Computed values

## an O vacancy holding one H in amorphous In-W-Zn oxide (In:W:Zn = 3:1:2), Fermi level at the conduction band minimum, against ½O2 and ½H2
HISS results
remark: a learned potential made the glass; not checked against measurements; single trapped electrons weren't searched, and may be lower in hybrids; at some sites another trap is over 1 eV lower
standard deviation over sites of the formation energy (charge -1): 0.78 eV

## O-site N in amorphous Ga-Zn mixed oxide ([Ga]:[Zn] = 5:1), EF = EC, with ½N₂ and ½O₂ as reference states
HISS results
remark: a learned potential made the glass; not checked against measurements, and a related check on crystals missed
standard deviation over sites of the formation energy (charge +1): 0.48 eV
standard deviation over sites of the formation energy (charge -1): 0.25 eV

## amorphous indium tin oxide (In:Sn = 9:1 in atomic ratio) with interstitial hydrogen, EF − E_CBM = 0, Δμ = 0 with respect to ½H₂
HISS results
remark: a learned potential made the glass; not checked against measurements
standard deviation over sites of the formation energy (charge +1): 0.19 eV
standard deviation over sites of the formation energy (charge -1, counting only the hydride at -1): 0.38 eV

## V_OH defect (one H inside an O vacancy) in a-In-Hf-Zn-O with In:Hf:Zn = 3:1:2, EF = EC, with ½O₂ and ½H₂ as reference states
HSE06 results
remark: a learned potential made the glass; not checked against measurements; some of its traps are shallow in r2SCAN, and may ionise in a larger cell; at some sites another trap is over 1 eV lower
standard deviation over sites of the formation energy (charge -1): 0.80 eV

## O-vacancy defect in an a-In-La-O film composition of In:La = 5:1 (atomic), EF − E_CBM = 0, Δμ = 0 with respect to ½O₂
HISS results
remark: a learned potential made the glass; not checked against measurements; some of its traps are shallow in r2SCAN, and may ionise in a larger cell; at some sites another trap is over 1 eV lower
standard deviation over sites of the formation energy (charge 0): 0.86 eV

## interstitial H in amorphous Ga-Sn oxide (Ga:Sn = 1:1), Fermi level at the conduction band minimum, against ½H2
r2SCAN results
remark: a learned potential made the glass; not checked against measurements
standard deviation over sites of the formation energy (charge +1): 0.17 eV
standard deviation over sites of the formation energy (charge -1, counting only the hydride at -1): 0.36 eV

## O-vacancy defect in an a-Sn-Zn-O film composition of Sn:Zn = 2:1 (atomic), EF − E_CBM = 0, Δμ = 0 with respect to ½O₂
r2SCAN results
remark: a learned potential made the glass; not checked against measurements
standard deviation over sites of the formation energy (charge +2): 0.70 eV